Computed values

* monoclinic Cd4Te3Se (Cm, monoclinic): bond-order (force field) ΔE_mix vs. P63mc CdSe and P63mc CdTe 11.42 meV/atom